Calculated properties

## Hf3SiO8 in P-43m
HSE06 results
calculated smallest direct gap: 6.091 eV

## MgLuAlO4 in Imma, -1% uniaxial strain along [010]
r²SCAN50 results
calculated smallest direct gap: 8.506 eV

## orthorhombic ordered Cs0.75Rb0.25Br in Cmmm, uniaxially strained by +2% along [001]
DD-RSH-CAM results
calculated smallest direct gap: 7.570 eV

## beta-ZnMoO4, (100) biaxial strain, ε∥ = -4.5%, ε⊥ = 0
DD-RSH-CAM results
calculated smallest direct gap: 4.746 eV
measured: unstrained ZnMoO4 (wolframite, P2/c): band gap = 3.22 eV